DFT results

the reaction N2O* → NO* + N* on Ir(111) precovered with 2.5 Me-amd per nm², 1.61 nm² cell, Me-amd: N,N'-dimethylacetamidinate by RPBE//rev-vdW-DF2 (remark: not checked against measurements) -> reaction energy with each species adsorbed separately -1.28 eV
(0001) face of β-Si3N4 bearing 6.0 NH2 and 6.0 NH per 100 Å², reaction Ta-N-H* + Ti(NMe2)4 → Ta-N-Ti(NMe2)3* + HNMe2 (next cycle's ligand exchange; following N-H* + TaCl5 → N-TaCl4* + HCl and then N-TaCl4* + NH3 → N-TaCl3(NH2)* + HCl and then N-TaCl3(NH2)* + NH3 → N-TaCl2(NH2)2* + HCl and then N-TaCl2(NH2)2* + NH3 → N-TaCl(NH2)3* + HCl and then N-TaCl(NH2)3* + NH3 → N-Ta(NH2)4* + HCl; the grafted Ta is bonded to one NH of the surface), slab area 1.50 nm² per cell by r2SCAN+rVV10 (remark: not checked against measurements; other bonds change too) -> ΔE_rxn (separated reactants → separated products) -0.38 eV, net energy change for adsorption plus surface reaction, starting from separated reactants and excluding product desorption -1.14 eV, energy of desorption of the volatile reaction product 0.76 eV
2×2 Ga adatom structure of clean GaN(0001), reaction Zn(C2H5)2(g) → ZnC2H5* + C2H5* (dissociative adsorption; ZnC2H5 goes to the Ga rest atom and C2H5 to the Ga adatom) at an adatom and the nearest rest atom (bare Ga and bare Ga), periodic surface cell, 1.05 nm² by r2SCAN+rVV10 (remark: not checked against measurements; one fragment hasn't reached its own site; other bonds change too) -> reaction energy from separated reactants to product -2.15 eV
reaction Al(N(CH3)2)2(CH3)* → Al(N(CH3)2)2* + CH3* on Al-terminated D023-ZrAl3(110) by RPBE//rev-vdW-DF2 (remark: this method puts whole depositions too far uphill) -> reaction energy with each species adsorbed separately 0.04 eV
H-terminated Ge(100)-(2×1) (one H per dimer atom), etch step (*Ge)2(*GeH)Ge(NH2) + HCl(g) → (*Ge)2GeCl(NH2) + *GeH2 (HCl breaking the Ge-Ge dimer bond), supercell cross-section 1.28 nm² by rev-vdW-DF2//r2SCAN+rVV10 (remark: not checked against measurements) -> product energy relative to the separated reactants -0.63 eV
α-cristobalite SiO2(101) terminated by 4.9 non-geminal single silanol groups per nm², reaction O-Zr(NEtMe)3* + OH → O-Zr(NEtMe)2(OH)* + NEtMe (ligand's substitution by a radical; following O-H* + Zr(NEtMe)4 → O-Zr(NEtMe)3* + HNEtMe; the grafted Zr is bonded to one O and one OH of the surface), periodic surface cell, 1.63 nm² by ωB97M-V//r2SCAN+rVV10 (remark: not checked against measurements) -> ΔE_rxn from the separated reactants to the separated products -1.64 eV
reaction Al(hfac)Cl2* → AlCl2* + hfac* on Al/Cu-terminated θ-CuAl2(101), hfac: hexafluoroacetylacetonate by optB88-vdW//rev-vdW-DF2 (remark: this method puts whole depositions too far uphill; the surface itself rearranges) -> reaction energy with each species adsorbed separately 0.51 eV
bare GaAs(110) slab, etch step (*AsH)(*F)GaF2 → the surface without it + GaF3(g) (GaF3 leaving; once the site has reacted with 3 HF), supercell cross-section 1.35 nm² by rev-vdW-DF2//r2SCAN+rVV10 (remark: not checked against measurements) -> reaction energy for infinitely separated products 1.68 eV, E_des of the gaseous product 1.66 eV
the reaction Si3H8* → SiH3SiHSiH3* + H* on Si-terminated NbSi2(10-12) precovered with 5.2 I per nm², 1.53 nm² cell by RPBE//rev-vdW-DF2 (remark: not checked against measurements; an adsorbed state may be short-lived; the surface itself rearranges; the layer rearranges into a higher form than its reference, and a lower one may exist) -> reaction energy with each species adsorbed separately -0.16 eV
surface reaction PtF4_ads → PtF3_ads + F_ads on single-crystal Pt(111) by optB88-vdW//rev-vdW-DF2 (remark: this method puts whole depositions too far uphill) -> reaction energy with each species adsorbed separately 0.05 eV
CH3C(O)CHC(CH2)O* ⟶ CH3C(O)CHCCH2* + O* on a 15.8 nm⁻² Si-precovered, Si-terminated PtSi(011) surface (b < a < c), cell cross-section 1.58 nm^2 by RPBE//rev-vdW-DF2 (remark: not checked against measurements; the surface itself rearranges; the layer rearranges into a higher form than its reference, and a lower one may exist; the search may have missed a lower arrangement of the layer) -> reaction energy with each species adsorbed separately -0.43 eV
reaction Al(iPr-amd)(CH3)2* → Al(CH3)2* + iPr-amd* on Co(0001), iPr-amd: N,N'-diisopropylacetamidinate by RPBE//rev-vdW-DF2 (remark: this method puts whole depositions too far uphill) -> reaction energy with each species adsorbed separately 0.86 eV
the reaction SiBrI3* → SiBrI2* + I* on Si-terminated ZrSi2(021) (axes c < a < b) by optB88-vdW//rev-vdW-DF2 (remark: not checked against measurements; an adsorbed state has a lower form, perhaps behind a barrier) -> reaction energy with each species adsorbed separately -1.70 eV
surface step AlH(CH3)2Cl* + Cu* → Al(CH3)2Cl* + CuH* on the Al/Cu-terminated (001) surface of η2-CuAl, indexed with axes b < c < a by RPBE//rev-vdW-DF2 (remark: this method puts whole depositions too far uphill) -> reaction energy with each species adsorbed separately -0.37 eV
the reaction HfH(cyclo[CCHCHCHCH])Cp(NH)Cl* → HfH(cyclo[CCHCHCHCH])CpCl* + NH* on Hf/N-terminated HfN(100) by rev-vdW-DF2 (remark: this method puts whole depositions too far uphill) -> reaction energy with each species adsorbed separately 1.38 eV
reaction Ti(CH3)2Cp2* → Ti(CH3)2(Cp)* + (Cp)* on Si/Ti-terminated C54-TiSi2(131) (axes a < b < c) by r2SCAN+rVV10//rev-vdW-DF2 (remark: this method puts whole depositions too far uphill) -> reaction energy with each species adsorbed separately -2.21 eV
reaction Ni(CH2CHCH2)(Cp)* → Ni(cyclo[CCHCHCHCH])(CH2CHCH2)* + H* on Al/Ni-terminated NiAl(110) precovered with 12.8 Al per nm², cell cross-section 0.94 nm^2 by rev-vdW-DF2 (remark: this method puts whole depositions too far uphill; the surface itself rearranges; an adsorbate's ring lies on the surface, and has nearly left its metal; an adsorbed state may be short-lived) -> reaction energy with each species adsorbed separately 0.01 eV
fluorinated α-Al2O3(1-102) with 8.2 terminal and 8.2 bridging F per nm², etch step *AlF + *O + HF(g) + H2O(g) → *AlF-F + *O-H + H2O(g), where F is shared with Al (HF splitting its H-F bond over AlF and O, with H2O as the proton's relay), at a site with one Al that starts bonded to O at 1.83, O at 1.85, O at 1.88, O at 1.94, O at 2.00 and F at 1.93 Å, 1.22 nm² cell by r2SCAN+rVV10 (remark: not checked against measurements; other bonds change too; the surface is metastable, as it has a lower form) -> ΔE (separated reactants → separated products) 0.30 eV, energy of the separated products relative to the separated reactants for the best site found -0.70 eV
fluorinated (10-10)-oriented wurtzite ZnO, fluorine areal density 11.9×10¹⁴ cm⁻², ligand transfer F* + SiHCl3 → Cl* + SiHFCl2, which hands Cl to a top Zn atom (originally bonded to 4 F and 1 O), 1.34 nm^2 surface supercell by r2SCAN+rVV10 (remark: not checked against measurements; the by-product is still bonded; the surface is metastable, as it has a lower form) -> energy change from the separated reactants to the products as adsorbed, desorption not included -0.37 eV
dissociation of adsorbed SiBr2 into adsorbed SiBr and Br on Mo/Si-terminated tetragonal MoSi2(110) by r2SCAN+rVV10//rev-vdW-DF2 (remark: not checked against measurements) -> reaction energy with each species adsorbed separately -0.16 eV
the reaction Al(N(CH3)2)3* + Ni(tmeda)Cl2* → Al(N(CH3)2)3Cl* + Ni(tmeda)Cl* on Al-terminated Ni2Al3(10-11), tmeda: tetramethylethylenediamine by optB88-vdW//rev-vdW-DF2 (remark: this method puts whole depositions too far uphill) -> reaction energy with each species adsorbed separately -0.22 eV
dissociation step *CC(O)CHC(O)O → *OC(O)CHCO + *C on the (100) facet of Rh by r2SCAN+rVV10//rev-vdW-DF2 (remark: not checked against measurements) -> reaction energy with each species adsorbed separately -1.28 eV
dissociation of adsorbed CH2 to adsorbed CH and H on Sc/Si-terminated ScSi(010) (unit cell with c < a < b) by optB88-vdW//rev-vdW-DF2 (remark: not checked against measurements) -> reaction energy with each species adsorbed separately -0.22 eV
the reaction SiHCH3* → SiCH3* + H* on Ni/Si-terminated NiSi(010) (axes b < a < c) by r2SCAN+rVV10//rev-vdW-DF2 (remark: not checked against measurements) -> reaction energy with each species adsorbed separately -0.15 eV
GeSe2 glass, reaction Se-Se + HBr → Se-Br + H-Se of one molecule with one Se-Se bond, at one typical 2.34 Å bond, attacked Se bonded to 1 Se and 1 Ge, leaving Se bonded to 1 Se and 1 Ge at 102° to the bond by r2SCAN+rVV10 (remark: this method missed its lab check on reaction energies; a learned potential made the glass; the attacked bond doesn't fully break) -> net reaction energy E_rxn (reference: molecule in vacuum and empty glass matrix, negative values favorable) 0.34 eV
HfAl2O5 glass, reaction Al-O + HCl → Al-Cl + H-O of one molecule with one Al-O bond, for cleavage of one 1.8 Å bond chosen for its low transition- and final-state energies, with attack on Al bound to 4 O and the leaving O bridging 3 Al at 120° and 131° to the cleaved bond by r2SCAN+rVV10 (remark: this method missed its lab check on reaction energies; a learned potential made the glass; other bonds change too; the search is unsure in glasses with a metal; the molecule falls apart with no barrier; includes a lasting rearrangement of the glass) -> net reaction energy E_rxn (reference: molecule in vacuum and empty glass matrix, negative values favorable) -0.41 eV
the reaction iPr-dad* → CH3CH(CH3)NCHCNCH(CH3)CH3* + H* on Co/Si-terminated CoSi2(110), iPr-dad: 1,4-diisopropyl-1,4-diazabutadiene by optB88-vdW//rev-vdW-DF2 (remark: not checked against measurements) -> reaction energy with each species adsorbed separately -0.13 eV
CHC* dissociation to C2* + H* on O/Ru(10-15) with 8.9 O atoms/nm², cell cross-section 1.35 nm^2 by optB88-vdW//rev-vdW-DF2 (remark: not checked against measurements; the layer rearranges into a higher form than its reference, and a lower one may exist; the search may have missed a lower arrangement of the layer) -> reaction energy with each species adsorbed separately 0.79 eV
fluorinated bixbyite Y2O3(111), with 9.3 F per nm², etch step *YF3 + *O + HF(g) + H2O(g) → *YF3-F + *O-H + H2O(g) (HF splitting its H-F bond over YF3 and O, with H2O as the proton's relay), 1.94 nm² cell by r2SCAN+rVV10 (remark: not checked against measurements; an adsorbed atom ends beneath the surface; the surface has many forms, and lower ones may exist) -> energy of the separated products relative to the separated reactants for the best site found -0.74 eV
elementary step NH3* + I* → NH2* + HI* on HfSi(210) with Si termination (b < c < a setting) by r2SCAN+rVV10//rev-vdW-DF2 (remark: not checked against measurements) -> reaction energy with each species adsorbed separately 1.69 eV
the reaction MoHCp2Cl* → MoCp2Cl* + H* on Mo(110) by rev-vdW-DF2 (remark: this method puts whole depositions too far uphill; an adsorbate's ring lies on the surface, and has nearly left its metal) -> reaction energy with each species adsorbed separately -0.03 eV
the reaction Mo(N(CH3)2)2* → Mo(N(CH3)2)* + N(CH3)2* on Si-terminated Mo5Si3(110) by r2SCAN+rVV10//rev-vdW-DF2 (remark: this method puts whole depositions too far uphill) -> reaction energy with each species adsorbed separately -0.46 eV